Simulation summary

DFT (r2SCAN) run on tritin tetroxide (Sn3O4) in P21/c finished: ρ = 5.94 g cm⁻³, energy relative to competing phases = 15 meV/atom, cohesion energy = 4.61 eV/atom
DFT (r2SCAN) run on La2Ni2In in P4/mbm finished: ρ = 7.51 g cm⁻³, energy relative to competing phases = 16 meV/atom, cohesion energy = 4.35 eV/atom, DOS at the Fermi level = 0.68 per eV per atom
DFT (r2SCAN) run on Pd4In in I4/m finished: ρ = 11.40 g cm⁻³, energy relative to competing phases = -7 meV/atom, cohesion energy = 4.17 eV/atom, DOS at the Fermi level = 0.40 per eV per atom
DFT (r2SCAN) run on Tb3NbO7 in Cmcm finished: ρ = 7.82 g cm⁻³, energy relative to competing phases = 26 meV/atom
DFT (r2SCAN) run on Rb2Zr11NbTe8 in Cmmm finished: ρ = 5.84 g cm⁻³, energy relative to competing phases = -1 meV/atom, cohesion energy = 4.89 eV/atom, DOS at the Fermi level = 0.45 per eV per atom
r²SCAN+rVV10 run on Cs3Cu5O4 in C2/m finished: ρ = 4.73 g cm⁻³, energy relative to competing phases = -4 meV/atom, cohesion energy = 3.82 eV/atom
r²SCAN+rVV10 run on Hg2CdZnS4 in P-4m2 finished: ρ = 6.18 g cm⁻³, energy relative to competing phases = 37 meV/atom, cohesion energy = 2.62 eV/atom
r²SCAN+rVV10 run on Sr2Th8Co5Ni3 in Pmm2, spin polarization neglected finished: ρ = 9.74 g cm⁻³, cohesion energy = 5.43 eV/atom, DOS at the Fermi level = 0.654 per eV per atom